Crystal, Case, Functional, Remark, Result
"free-standing HfO2 slab (parent phase: tetragonal P42/nmc, orientation: (110), cation layers: 6)", "3 adsorbed H2O per face per 26 Å² surface unit cell, indices based on a 3.6 × 3.6 × 5.2 Å unit cell", HSE06 on r²SCAN+rVV10 geometries, not checked against measurements; some molecules are loosely bound and turn easily; sensitive to the arrangement of H; the k-mesh can miss a band edge, ionisation energy (mean of both faces) 6.72 eV; electron affinity (mean of both faces) 0.94 eV; theoretical band gap (counting any surface states) 5.8 eV
"free-standing Hf0.5Zr0.5O2 slab (parent phase: tetragonal P42/nmc, orientation: (001), cation layers: 4)", "indexed using lattice parameters 3.6, 3.6 and 5.2 Å, alternating planes of hafnium and zirconium, uptake of 2 H2O per 26 Å² cell on each face", one-shot HSE06 on r²SCAN+rVV10 orbitals and geometries, not checked against measurements; it may have no barrier to the lower form; sensitive to the arrangement of H; only metastable; the k-mesh can miss a band edge, ionisation energy (face with the higher vacuum level) 6.51 eV; ionisation energy (face with the lower vacuum level) 5.94 eV; electron affinity (face with the higher vacuum level) 1.05 eV; electron affinity (face with the lower vacuum level) 0.48 eV; theoretical band gap (counting any surface states) 5.5 eV
a free-standing (100) film of 6 cation layers cut from polar orthorhombic (Pca21) ZrO2, "polar axis c, 1×2 cell, bare, doped with 2 N for O and 1 O vacancy per 51 Å² cell, dopants in the second cation layer", one-shot HSE06 on r²SCAN+rVV10 orbitals and geometries, not checked against measurements; the doped film is only metastable; the k-mesh can miss a band edge, ionisation energy (face near the dopants) 7.90 eV; ionisation energy (far face) 7.72 eV; electron affinity (face near the dopants) 3.30 eV; electron affinity (far face) 3.12 eV; theoretical band gap (counting any surface states) 4.6 eV